Simulation summary

- rutile IrO2: r²SCAN + Boltzmann transport with electron-phonon scattering (remark: this method missed its lab check on Hall coefficients for a constant mean free path) initial slope dρ_H/dB of the ordinary Hall resistivity for B ∥ a at 295 K (negative if electron-like) 2.79 ×10⁻¹⁰ m³/C, low-field ordinary Hall coefficient RH at 295 K for B ∥ c -1.25 ×10⁻¹⁰ m³/C, orientationally averaged weak-field ordinary Hall coefficient at 295 K 1.44 ×10⁻¹⁰ m³/C, phonon-limited μH at 295 K (from directional averages) 17 cm² V⁻¹ s⁻¹
- AlMe3 adsorbed on bare Si(111), with adatoms and rest atoms (2×2), coverage 0.65 per nm², reacted: split into AlC2H6 (on Si) and CH3 (on Si), 1 Al-C bond opened: rev-vdW-DF2//r²SCAN+rVV10 (remark: the same calculation in r2SCAN+rVV10 missed its lab check; counts from the monomer, though the vapour can be largely dimers; other products may be lower) reactive adsorption energy E_ads vs. gas-phase adsorbate (more negative = stronger binding) -2.28 eV
- N₂H₄* dissociation to 2 NH₂* on Mo(110) pre-covered with 7.1 F atoms/nm², surface cell area 1.12 nm²: harmonic transition-state theory on rev-vdW-DF2 (remark: this method missed its lab check on clean surfaces' barriers; the layer rearranges into a higher form than its reference, and a lower one may exist; any barrier to entering the layer is left out) base-10 logarithm of the reaction probability per incident gas molecule at 300 °C, if not blocked by the layer 0.0
- hexagonal TiSi2 (P6_222), stacking fault on the (0001) plane, fault vector 1/6[2-1-10]: RPBE on r²SCAN geometries (remark: the same calculation in r2SCAN missed its lab check) fault energy per unit area 508 mJ/m²
- the reaction TiF4* + AlI2* → AlFI2* + TiF3* on Al-terminated Al3Ti(110): harmonic transition-state theory on rev-vdW-DF2 (remark: this method missed its lab check on barriers) log10 k_fwd (s⁻¹ per site, unit coverages) at 200 °C 6.2, log10 k_fwd (s⁻¹ per site, unit coverages) at 300 °C 7.4, log10 k_fwd (s⁻¹ per site, unit coverages) at 400 °C 8.2, log10(k_rev/s⁻¹) at 300 °C, per site at unit coverages 11.4
- the gas-phase dissociative electron attachment e⁻ + SbBr2 → SbBr + Br⁻: ωB97M-V//ωB97X-D3(BJ) (remark: not checked against measurements) minimum energy thermochemically required for the reaction at 0 K -0.64 eV
- GaSb, B dopant on a Sb site, q = -2: r²SCAN distance of the boron atom from its nominal lattice position 0.01 Å
- interstitial Al in porous organosilicate glass (SiCOH) (methyl:Si ratio 2:3), q = +1, midgap Fermi level, mean over the most stable site in each supercell: r²SCAN (remark: not checked against measurements; the glass is a bond-switching model) E_sol (ref. bulk Al) 0.84 eV, E_sol (ref. free Al atom) -2.75 eV
- the reactant complex of the gas-phase reaction HN(CH3)2 + Si(O)(OSiH3)2 → Si(OH)(OSiH3)2(N(CH3)2), singlet; second reactant: a molecular model of a silanone, which is an Si=O; surface modeled: silica: PBE0-D3(BJ)//ωB97X-D3(BJ) (remark: not checked against measurements) enthalpy change from the free reactants at 298 K -171.0 kJ/mol
- As_Sn defect in a free-standing 1T-SnS2 monolayer: rev-vdW-DF2 most stable charge state for EF at midgap 0.00 e
- corundum (Al2O3), H interstitial, charge +1, C1 symmetry, local vibrational mode: the 3rd highest of 3, a bend or wag of H across its bond to O: r²SCAN harmonic vibrational frequency 976 cm-1, harmonic frequency ω with an O atom 1.00 Å away from the defect's H labeled as ¹⁸O instead of ¹⁶O 971 cm-1
- In(OH)2 + F⁺ + 2e⁻ channel in the electron ionization of gas-phase InF(OH)2: CCSD(T)//ωB97X-D3(BJ) (remark: not checked against measurements) minimum energy thermochemically required for the reaction at 0 K 21.98 eV
- SrTiO3–BaTiO3 perovskite superlattice with (110) orientation, 2 and 2 cation planes in turn, stress-free, space group Pc, pseudocubic axes a ≤ b, single domain at 0 K and fixed strain: r²SCAN+rVV10 with PBEsol's Born charges and ε∞ (remark: this method missed its lab check; seems to include a switch that may be irreversible; the cell is polar, so this may be a frozen ferroelectric's response; omits the quantum motion that keeps real SrTiO3 non-polar) mean out-of-plane relative permittivity over a field sweep of ±1 MV cm⁻¹ 356, induced polarization perpendicular to the layers at E = 1 MV/cm 31.45 μC/cm², capacitive energy density with an electric field of 1 MV/cm across the layers 6.11 J/cm³
- gaseous MoOBr4, name: tetrabromooxomolybdenum: ωB97M-V//ωB97X-D3(BJ) (remark: not checked against measurements) ionisation energy (vertical) 10.02 eV, adiabatic IE with rearrangement upon ionization 9.19 eV, EA_vert 4.54 eV, adiabatic electron affinity EA_ad 4.77 eV, vertical detachment energy (VDE) of the anion 4.86 eV
- reaction of adsorbed Al(C2H5)3 with adsorbed TiF4 to give adsorbed Al(C2H5)3F and adsorbed TiF3 on Al-terminated γ-TiAl(110): rev-vdW-DF2 (remark: this method missed its lab check; only an estimate, as no saddle converged) activation energy relative to the separately adsorbed reactants 0.84 eV
- the reaction Ir(acac)(CO)2(g) → Ir(s) + 2 CH2CO(g) + 1/2 C2H2(g) + 2 CO(g) + H2(g), acac: acetylacetonate: ωB97M-V with measured sublimation enthalpies (remark: this method missed its lab check) enthalpy of reaction at 298 K 4.63 eV